aqueous reaction of HF with SiF3–NHSi(NH2)3 (a molecular model of silicon nitride) to cleave the Si–N linkage, 3 added explicit waters, c(etchant) = 1 mol/L, along the associative path by r²SCAN-D4/SMD//B3LYP-D4 (remark: this method missed its lab check) → Gibbs energy ΔG at 25 °C of the third intermediate (an adduct) referenced to infinitely separated reactants -70.6 kJ/mol, Gibbs free energy of the fourth transition state (Si-N bond cleavage) relative to the separated reactants at 25 °C -60.6 kJ/mol, Gibbs free energy change from the separated reactants to the product complex at 25 °C -74.4 kJ/mol
Ti silicate Ti-O scission by HF2⁻ (Ti(OSiH3)2(OH)-OSiH3 cluster, aqueous phase), 3 additional explicit water molecules, 1 M etchant, pathway in which the metal first binds the incoming group by LC-ωPBE-D3(BJ)/SMD//B3LYP-D4 (remark: this method missed its lab check; includes the metal's uptake of water; the metal may hold too few waters; forms with a further bridge, which can be much lower, were left out) → Gibbs free energy of the third intermediate (bond intact, new non-water ligand on the metal) relative to the separated reactants at 25 °C -16.2 kJ/mol, Gibbs free energy change from the separated reactants to the product complex at 25 °C -20.3 kJ/mol
the aqueous cleavage of the Zr-O bond of Zr(OSiH3)2(OH)-OSiH3 (a cluster model of a silicate of Zr) by H2O2 (keeping its O-O bond), 3 further explicit waters, etchant at 1 mol/L, a path on which the metal first binds the new group by ωB97M-V/SMD//B3LYP-D4 (remark: this method missed its lab check; includes the metal's uptake of water; the metal may hold too few waters; forms with a further bridge, which can be much lower, were left out) → Gibbs free energy of the third intermediate (bond intact, new non-water ligand on the metal) relative to the separated reactants at 25 °C -18.8 kJ/mol, Gibbs free energy of the fourth transition state (Zr-O bond cleavage) relative to the separated reactants at 25 °C 10.6 kJ/mol, Gibbs free energy change from the separated reactants to the product complex at 25 °C -13.1 kJ/mol
HF2⁻ attack on a Zr(OH)3-OZr(OH)3 cluster representing ZrO2 with Zr–O bond rupture in aqueous medium, etchant at 1 mol/L, no additional explicit waters, path with prior binding of the new group to the metal by PBE0-D3(BJ)/SMD//B3LYP-D4 (remark: this method missed its lab check; includes the metal's uptake of water; the metal may hold too few waters; with so few waters the separated reactants lie too high, so the etchant seems too reactive; forms with a further bridge, which can be much lower, were left out) → Gibbs free energy of the third intermediate (bond intact, new non-water ligand on the metal) relative to the separated reactants at 25 °C -81.6 kJ/mol, Gibbs free energy of the fourth transition state (Zr-O bond cleavage) relative to the separated reactants at 25 °C -36.2 kJ/mol, Gibbs free energy change from the separated reactants to the product complex at 25 °C -54.8 kJ/mol